Ca6Pd5Ag (Cmmm), (010) slab, 22.3 Å thick layer / r2SCAN-L (remark: doubtful: it includes the strain energy of another functional's geometry) / surface energy γ: 0.7 J/m^2
V4GeSiN2 (P-6m2), (11-20) slab, 7.3 Å thick layer / HSE12s (remark: doubtful: it includes the strain energy of another functional's geometry) / surface energy γ: 1.9 J/m^2
NdCuGa3 (I4mm), (100) slab, 4.2 Å thick layer / SevenNet-0 (machine-learned potential) / surface energy γ: 1.0 J/m^2
CsRbPdSe2 (Imm2), (100) surface, 7.6 Å film / HSE06 hybrid DFT (remark: doubtful: it includes the strain energy of another functional's geometry) / surface energy γ: 0.5 J/m^2